{"formula": "Zr3S", "sg": "Cmcm", "xc": "GGA-PBEsol", "net magnetic moment μ [μB/atom]": 0.0}
{"formula": "ZrSe5", "sg": "Cmcm", "xc": "optB86b-vdW", "net magnetic moment μ [μB/atom]": 0.0}
{"formula": "cadmium dibromide (CdBr2)", "sg": "P6_3mc", "xc": "HSE06+D3", "net magnetic moment μ [μB/atom]": 0.0}
{"formula": "Li4V7O12", "sg": "P-1", "xc": "r2SCAN+U", "net magnetic moment μ [μB/atom]": 0.0}